Compound & Symmetry & Theory & Result \\
\hline
CoNiSb$_{6}$ & C2/m & r2SCAN & average Bader charge of Co -0.23 e; average Bader charge of Ni -0.25 e; average Bader charge of Sb 0.08 e \\
BaGa$_{2}$Sb$_{2}$ & Pnma & r2SCAN+rVV10 & average Bader charge of Ba 1.30 e; average Bader charge of Ga 0.11 e; average Bader charge of Sb -0.76 e \\
TlNpSe2Cl & P21/m & r2SCAN+rVV10 & average Bader charge of Tl 0.65 e; average Bader charge of Np 1.97 e; average Bader charge of Se -0.99 e; average Bader charge of Cl -0.66 e \\
C13H9FN4O4 & P-1 & r2SCAN+rVV10 & average Bader charge of C 0.18 e; average Bader charge of H 0.16 e; average Bader charge of O -0.51 e; average Bader charge of N -0.25 e; average Bader charge of F -0.69 e \\
PbMn3(PO4)3 & Imma & r2SCAN+U & average Bader charge of Pb 1.55 e; average Bader charge of Mn 1.72 e; average Bader charge of P 3.86 e; average Bader charge of O -1.52 e \\
NiFeSe$_{2}$ & P$\bar{4}$m2 & r2SCAN+rVV10 & average Bader charge of Ni 0.26 e; average Bader charge of Fe 0.85 e; average Bader charge of Se -0.56 e \\
MnNi$_{7}$As$_{2}$Te$_{2}$ & I4/mmm & r2SCAN & average Bader charge of Mn 0.70 e; average Bader charge of Ni -0.06 e; average Bader charge of As -0.13 e; average Bader charge of Te -0.01 e \\
La3Ge2S8Cl & C2/c & r2SCAN & average Bader charge of La 2.01 e; average Bader charge of Ge 1.44 e; average Bader charge of S -1.02 e; average Bader charge of Cl -0.75 e \\
Y$_{3}$CoAg$_{2}$ & Cmmm & r2SCAN & average Bader charge of Y 1.53 e; average Bader charge of Co -1.57 e; average Bader charge of Ag -1.51 e \\
BaScNi$_{4}$P$_{4}$ & P4/mmm & r2SCAN & average Bader charge of Ba 1.31 e; average Bader charge of Sc 1.62 e; average Bader charge of Ni 0.03 e; average Bader charge of P -0.76 e \\
SrMgPd & P4/nmm & r2SCAN & average Bader charge of Sr 1.26 e; average Bader charge of Mg 1.38 e; average Bader charge of Pd -2.64 e \\
Fr$_{2}$Rb$_{3}$AtO$_{6}$ & C2/m & r2SCAN & average Bader charge of Fr 0.85 e; average Bader charge of Rb 0.84 e; average Bader charge of At 3.21 e; average Bader charge of O -1.24 e \\
LaAgSn2 & Cmcm & r2SCAN & average Bader charge of La 1.50 e; average Bader charge of Ag -0.61 e; average Bader charge of Sn -0.44 e \\
La$_{3}$Pd$_{2}$Pt$_{2}$Ge$_{4}$ & Immm & r2SCAN & average Bader charge of La 1.64 e; average Bader charge of Pd -0.61 e; average Bader charge of Pt -1.33 e; average Bader charge of Ge -0.26 e \\
Au$_{2}$SbTe$_{2}$ & P$\bar{3}$m1 & r2SCAN+rVV10 & average Bader charge of Au -0.43 e; average Bader charge of Sb 0.63 e; average Bader charge of Te 0.11 e \\
CoNi & P$\bar{6}$m2 & r2SCAN & average Bader charge of Co 0.10 e; average Bader charge of Ni -0.10 e \\